First-principles data

tetragonal bismuth oxyselenide (Bi2O2Se) in I4/mmm, (101) surface, d_slab = 7.5 Å; HSEsol; computed minimum vertical band gap 2.576 eV
trigonal Al2AsP(11-20) surface in P3m1, d_slab = 5.9 Å; DFT-LDA; E_vac − E_VBM 5.75 eV
TaW in Cmmm, (010) surface, 6.9 Å film; DFT (PBE); work function φ 4.82 eV
L12 MnPt3 in Pm-3m, Au dopant on a Mn site (AuMn), 1 out of 8; DFT (PBE); a-axis length 3.936 Å; average distance from the impurity site to the 12 nearest atoms 2.829 Å; relative change in volume per atom 0.769 %